First-principles data

We ran RS-DDH on K at the Ti position in ilmenite-type NiTiO₃ (1-in-8 replacement) (remark: not the ground state) and found that its calculated gap between the highest occupied and lowest unoccupied levels is 1.405 eV, its total spin magnetic moment of the cell is 13 μB and its largest atomic spin magnetic moment is 1.699 μB.